Calculated properties

optB88-vdW//r2SCAN+rVV10 predicts that the reaction N-H* + Hf(MeCp)2Me(OMe) → N-Hf(MeCp)2(OMe)* + CH4 (Hf(MeCp)2Me(OMe) = methoxo(methyl)bis(methylcyclopentadienyl)hafnium) on NH$_2$-functionalized α-cristobalite SiO$_2$(101) (4.9 groups nm⁻²) (surface cell area 1.63 nm²) (remark: r2SCAN+rVV10 missed its lab check on barriers; the slab has a lower form; the surface is metastable, as it has a lower form) has an activation barrier (from the adsorbed state) of 1.39 eV and a transition-state energy (relative to the separated reactants) of 0.24 eV.